DFT results

1. BaTh(PO₄)₂ in C2/c: DFT (r2SCAN) shear modulus 26 GPa, Young's modulus 69 GPa
2. Sr₃Pt₄In₄ in Immm: DFT (r2SCAN) magnetic moment 0.00 μB per atom